DFT results

Q: What does HSE06 + transition-state theory with a kT/h prefactor give for an O vacancy in the interfacial region of orthorhombic HfO2(100) on amorphous Al2O3 (0.7 Å into the amorphous Al2O3 from interface 1, total charge +1, reaction: H in the O vacancy → the vacancy + H on a nearby anion) (remark: one path at one site in one model; an end point may not be fully relaxed; not checked against measurements)?
A: The log₁₀ of the forward reaction rate (s⁻¹) including zero-point energy at 125 °C is -32.8 and the log₁₀ of the forward reaction rate (s⁻¹) including zero-point energy at 400 °C is -13.9.

Q: What does HSE06 + transition-state theory with a kT/h prefactor give for a near-interface Si dangling bond with Si-Ge, Si-O and Si-Si back bonds in the stack of SiO2 on Si0.5Ge0.5(001) biaxially strained to match Si (0.7 Å into the Si0.5Ge0.5 from interface 2, total charge 0, reaction: Si-H + HF → Si-F + H2) (remark: one path at one site in one model; not checked against measurements)?
A: The log₁₀ of the forward reaction rate (s⁻¹) including zero-point energy at 125 °C is -2.3 and the log₁₀ of the forward reaction rate (s⁻¹) including zero-point energy at 400 °C is 4.1.

Task: estimate the RPBE + transition-state theory with a kT/h prefactor result for a near-interface Si dangling bond with three O neighbours in SiO2/Si(001) (model 2) (2.6 Å into the amorphous SiO2 from interface 1, total charge 0, reaction: Si-H + H2S → Si-SH + H2) (remark: one path at one site in one model; not checked against measurements).
Answer: log₁₀ of the forward reaction rate (s⁻¹) including zero-point energy at 125 °C -18.8, log₁₀ of the forward reaction rate (s⁻¹) including zero-point energy at 400 °C -5.6, log10 of the ZPE-corrected reverse rate constant in s⁻¹ at 125 °C -14.7 and log10 of the ZPE-corrected reverse rate constant in s⁻¹ at 400 °C -3.2

Q: What does HISS + transition-state theory with a kT/h prefactor give for a regular Zr–O bond near the interface of orthorhombic-phase Hf0.5Zr0.5O2(100) on amorphous SiO2 (0.6 Å into the orthorhombic Hf0.5Zr0.5O2 from interface 1, total charge 0, reaction: Zr-O + H2 → Zr-H + H-O) (remark: one path at one site in one model; not checked against measurements)?
A: The log₁₀ of the forward reaction rate (s⁻¹) including zero-point energy at 125 °C is -7.9, the log₁₀ of the forward reaction rate (s⁻¹) including zero-point energy at 400 °C is 0.8, the log10 of the ZPE-corrected reverse rate constant in s⁻¹ at 125 °C is 2.2 and the log10 of the ZPE-corrected reverse rate constant in s⁻¹ at 400 °C is 6.8.

Q: What does HISS + transition-state theory with a kT/h prefactor give for an O vacancy near the interface of amorphous Al2O3 on ZnO(11-20) (3.8 Å into the ZnO from interface 1, total charge 0, reaction: the O vacancy + H2 → 2 H on its cations) (remark: one path at one site in one model; not checked against measurements)?
A: The log₁₀ of the forward reaction rate (s⁻¹) including zero-point energy at 125 °C is 10.0, the log₁₀ of the forward reaction rate (s⁻¹) including zero-point energy at 400 °C is 11.4, the log10 of the ZPE-corrected reverse rate constant in s⁻¹ at 125 °C is -10.3 and the log10 of the ZPE-corrected reverse rate constant in s⁻¹ at 400 °C is -0.6.

Q: What does r2SCAN+rVV10 + transition-state theory with a kT/h prefactor give for the oxygen vacancy (V_O) close to the interface of indium-terminated InP(001) with Al2O3 (0.1 Å into the amorphous Al2O3 from interface 1, the upper cation-terminated (001) face of InP against Al2O3, total charge 0, reaction: the O vacancy + H2 → 2 H on its cations) (remark: one path at one site in one model; not checked against measurements)?
A: The log₁₀ of the forward reaction rate (s⁻¹) including zero-point energy at 125 °C is 2.6 and the log₁₀ of the forward reaction rate (s⁻¹) including zero-point energy at 400 °C is 7.1.

Task: estimate the RPBE + transition-state theory with a kT/h prefactor result for a regular bond between Si and O near the interface of monoclinic HfO2(001) on non-crystalline SiO2 (0.6 Å into the amorphous SiO2 from interface 1, total charge 0, reaction: Si-O + HCl → Si-Cl + H-O) (remark: one path at one site in one model; the bonds that change differ from those named; an end point may not be fully relaxed; not checked against measurements).
Answer: log₁₀ of the forward reaction rate (s⁻¹) including zero-point energy at 125 °C -13.8, log₁₀ of the forward reaction rate (s⁻¹) including zero-point energy at 400 °C -2.7, log10 of the ZPE-corrected reverse rate constant in s⁻¹ at 125 °C 3.1 and log10 of the ZPE-corrected reverse rate constant in s⁻¹ at 400 °C 7.3

Q: What does r2SCAN + transition-state theory with a kT/h prefactor give for a regular Zr-O bond near the interface of monoclinic ZrO2(001) on amorphous SiO2 (0.3 Å into the monoclinic ZrO2 from interface 1, total charge 0, reaction: Zr-O + H2 → Zr-H + H-O) (remark: one path at one site in one model; not checked against measurements)?
A: The log₁₀ of the forward reaction rate (s⁻¹) including zero-point energy at 125 °C is -8.8, the log₁₀ of the forward reaction rate (s⁻¹) including zero-point energy at 400 °C is 0.3, the log10 of the ZPE-corrected reverse rate constant in s⁻¹ at 125 °C is 8.0 and the log10 of the ZPE-corrected reverse rate constant in s⁻¹ at 400 °C is 10.2.

Task: estimate the HISS + transition-state theory with a kT/h prefactor result for three-coordinated Ge defect (2 × Ge, 1 × O neighbors) near the interface of Ge(001) with Al2O3 (0.3 Å into the Ge from interface 2, the lower (001) face of Ge against Al2O3, total charge 0, reaction: Ge-H → H in one of that atom's back bonds) (remark: one path at one site in one model; the bonds that change differ from those named; not checked against measurements).
Answer: log₁₀ of the forward reaction rate (s⁻¹) including zero-point energy at 125 °C -3.2 and log₁₀ of the forward reaction rate (s⁻¹) including zero-point energy at 400 °C 3.6

Q: What does r2SCAN+rVV10 + transition-state theory with a kT/h prefactor give for an O vacancy in the near-interface region of SiO2 on polar-face Al0.25Ga0.75N (1.1 Å into the amorphous SiO2 from interface 2, the N face, (000-1), of Al0.25Ga0.75N against SiO2, total charge 0, reaction: Si-Si + H2 → Si-H + H-Si) (remark: one path at one site in one model; not checked against measurements)?
A: The log₁₀ of the forward reaction rate (s⁻¹) including zero-point energy at 125 °C is -18.3, the log₁₀ of the forward reaction rate (s⁻¹) including zero-point energy at 400 °C is -5.3, the log10 of the ZPE-corrected reverse rate constant in s⁻¹ at 125 °C is -7.8 and the log10 of the ZPE-corrected reverse rate constant in s⁻¹ at 400 °C is 0.9.

Task: estimate the HISS + transition-state theory with a kT/h prefactor result for an N vacancy near the interface of Al2SiO5 on GaN(0001) (0.8 Å into the GaN from interface 2, the N face, (000-1), of GaN against Al2SiO5, total charge +2, reaction: H in the N vacancy → the vacancy + H on a nearby anion) (remark: one path at one site in one model; may include a change elsewhere in the stack; not checked against measurements).
Answer: log₁₀ of the forward reaction rate (s⁻¹) including zero-point energy at 125 °C -17.0, log₁₀ of the forward reaction rate (s⁻¹) including zero-point energy at 400 °C -4.5, log10 of the ZPE-corrected reverse rate constant in s⁻¹ at 125 °C 8.1 and log10 of the ZPE-corrected reverse rate constant in s⁻¹ at 400 °C 10.3

Task: estimate the r2SCAN + transition-state theory with a kT/h prefactor result for oxygen vacancy near the GeO2/Ge(001) interface (1.9 Å into the amorphous GeO2 from interface 1, total charge 0, reaction: Ge-Ge + HF → Ge-F + H-Ge) (remark: one path at one site in one model; an end point may not be fully relaxed; not checked against measurements).
Answer: log₁₀ of the forward reaction rate (s⁻¹) including zero-point energy at 125 °C -7.4 and log₁₀ of the forward reaction rate (s⁻¹) including zero-point energy at 400 °C 1.1